Calculated properties

Zr(NEtMe)4 adsorbed on Si(110), with one H on each top Si atom, 0.60 intact molecules per nm²
functional: r2SCAN+rVV10
remark: not checked against measurements
adsorption energy, negative when adsorption is favourable: -0.68 eV

gaseous SiMe3Br⁻, doublet, in loosely held pieces, anion of: bromotrimethylsilane
functional: ωB97X-D3(BJ)
remark: the ion is at best metastable
zero-point energy: 3.016 eV